Simulation summary

We ran HSE06 on In3Pd2 (space group P-3m1) and found that its electronic DOS in a window of about ±0.4 eV centered on the Fermi energy is 0.232 states/eV per atom.
We ran SCAN+rVV10 on a gallium dopant on a palladium site in pyrite-type PdSe2 (1 in every 8 substituted) and found that its electronic DOS in a window of about ±0.4 eV centered on the Fermi energy is 0.544 states/eV per atom.
When a neutral oxygen-site vacancy in InTi3O (space group Cmcm) (supercell size: 30 atoms) is calculated with HSE06, the electronic DOS in a window of about ±0.4 eV centered on the Fermi energy is 0.508 states/eV per atom.
When a ruthenium dopant on an iridium site in Zn2IrMg (space group I4/mmm) (1 in every 9 substituted) is calculated with PBEsol, the electronic DOS in a window of about ±0.4 eV centered on the Fermi energy is 0.368 states/eV per atom.
We ran SOGGA on a neutral indium-site vacancy in SnIn6Ag12 (space group R-3) (supercell size: 38 atoms) and found that its electronic DOS in a window of about ±0.4 eV centered on the Fermi energy is 0.348 states/eV per atom.
We ran PBEsol on a copper dopant on a gold site in Al3Au2PtZr2Hf (space group Amm2) (1 in every 8 substituted) and found that its electronic DOS in a window of about ±0.4 eV centered on the Fermi energy is 0.442 states/eV per atom.
When Au4YMg2Sr (space group R-3m) is calculated with OFR2, the electronic DOS in a window of about ±0.4 eV centered on the Fermi energy is 0.512 states/eV per atom.
When CaLa2CSn (space group P4/mmm) is calculated with LDA, the electronic DOS in a window of about ±0.4 eV centered on the Fermi energy is 0.363 states/eV per atom.
When a neutral silicon-site vacancy (next to 3 Ti and 3 W) in Ti5WC4Si2 (space group P3m1) (supercell size: 48 atoms) is calculated with PBEsol, the electronic DOS in a window of about ±0.4 eV centered on the Fermi energy is 0.351 states/eV per atom.
When Sn5Cu6Au (space group P-6m2) is calculated with HSE06, the electronic DOS in a window of about ±0.4 eV centered on the Fermi energy is 0.298 states/eV per atom.
When Mo4TaN5 (space group Amm2) is calculated with HSEsol, the electronic DOS in a window of about ±0.4 eV centered on the Fermi energy is 0.413 states/eV per atom.
We ran HSE06 on a neutral selenium-site vacancy (site 2 of 2) in PtSc6P2Se3 (space group P-1) (supercell size: 36 atoms) and found that its electronic DOS in a window of about ±0.4 eV centered on the Fermi energy is 0.426 states/eV per atom.
We ran r2SCAN+D3(BJ) on a bismuth dopant on a tantalum site in Pt3Ta2S2Se8 (space group P-1) (1 in every 4 substituted) and found that its electronic DOS in a window of about ±0.4 eV centered on the Fermi energy is 0.186 states/eV per atom.
We ran WC on AlAuAg (space group Fmm2) and found that its electronic DOS in a window of about ±0.4 eV centered on the Fermi energy is 0.240 states/eV per atom.
We ran r2SCAN on neutral interstitial silver in Zn5AgCa2 (space group P21/m) (supercell size: 32 atoms) and found that its electronic DOS in a window of about ±0.4 eV centered on the Fermi energy is 0.436 states/eV per atom.
When a neutral oxygen-site vacancy in PbCuK2N6O12 (space group Fmmm) (supercell size: 44 atoms) is calculated with r2SCAN (remark: doubtful: this method may have relaxed the cell to another structure than the given one), the electronic DOS in a window of about ±0.4 eV centered on the Fermi energy is 0.077 states/eV per atom and the largest single-site spin moment (m_max) is 0.537 Bohr magnetons.
We ran HSE06 on Ni2CsF6 (space group I41/amd) (remark: doubtful: the run may have ended in a false, metastable or unconverged electronic or spin state) and found that its electronic DOS in a window of about ±0.4 eV centered on the Fermi energy is 0.130 states/eV per atom and its largest single-site spin moment (m_max) is 1.474 Bohr magnetons.
We ran HISS on a tungsten dopant on a molybdenum site in MoTaS3Te (space group P2/m) (1 in every 4 substituted) and found that its electronic DOS in a window of about ±0.4 eV centered on the Fermi energy is 0.314 states/eV per atom.
When a neutral N vacancy (next to 3 Al and 1 Ga) in GaAl2N2As (space group P1) (24-atom cell) is calculated with PBEsol, the electronic DOS in a window of about ±0.4 eV centered on the Fermi energy is 0.167 states/eV per atom.
We ran rev-vdW-DF2 on a neutral Se vacancy (site 1 of 5) in HfPt4Se10 (space group P-3m1) (45-atom cell) and found that its electronic DOS in a window of about ±0.4 eV centered on the Fermi energy is 0.233 states/eV per atom.
When Ba2ZnGa4Si3 (space group P-4m2) is calculated with LDA, the electronic DOS in a window of about ±0.4 eV centered on the Fermi energy is 0.298 states/eV per atom.
When a platinum dopant on an iridium site (site 2 of 2) in IrTa (space group Pmma) (1 in every 12 substituted) is calculated with HSE06, the electronic DOS in a window of about ±0.4 eV centered on the Fermi energy is 0.573 states/eV per atom.
We ran PBEsol on a neutral antimony-site vacancy in A15 Nb3Sb (supercell size: 32 atoms) and found that its electronic DOS in a window of about ±0.4 eV centered on the Fermi energy is 0.968 states/eV per atom.
We ran PBEsol on a niobium dopant on a zirconium site in InZr3C (space group Pm-3m) (with 16.7% niobium) and found that its electronic DOS in a window of about ±0.4 eV centered on the Fermi energy is 0.585 states/eV per atom.
When Zn substituting for Al in LaYGaAl (space group F-43m) (1 in 16) is calculated with PBEsol, the electronic DOS in a window of about ±0.4 eV centered on the Fermi energy is 0.524 states/eV per atom.
We ran HSE06 on Ta substituting for Ti in Ti2GaC MAX phase (space group P63/mmc) (1 in 16) and found that its electronic DOS in a window of about ±0.4 eV centered on the Fermi energy is 0.262 states/eV per atom.
When neutral interstitial scandium in InAg3Sc3Se8 (space group R-3m) (supercell size: 30 atoms) is calculated with LDA, the electronic DOS in a window of about ±0.4 eV centered on the Fermi energy is 0.152 states/eV per atom.
When a mercury dopant on an indium site in TiAl3-type InPd3 (space group I4/mmm) (1 in every 8 substituted) is calculated with BEEF-vdW, the electronic DOS in a window of about ±0.4 eV centered on the Fermi energy is 0.552 states/eV per atom.
When Al3ZnAg4Ca2 (space group P-4m2) is calculated with SG4, the electronic DOS in a window of about ±0.4 eV centered on the Fermi energy is 0.475 states/eV per atom.
When a copper dopant on a niobium site (site 2 of 2) in IrNb (space group Pmma) (1 in every 12 substituted) is calculated with PBEsol, the electronic DOS in a window of about ±0.4 eV centered on the Fermi energy is 0.776 states/eV per atom.
When Ga5RhU (space group P4/mmm) is calculated with PBEsol+SOC, the electronic DOS in a window of about ±0.4 eV centered on the Fermi energy is 0.916 states/eV per atom.
We ran PBEsol on a neutral tungsten-site vacancy in W2Ti2N3 (space group I4/mmm) (supercell size: 35 atoms) and found that its electronic DOS in a window of about ±0.4 eV centered on the Fermi energy is 0.398 states/eV per atom.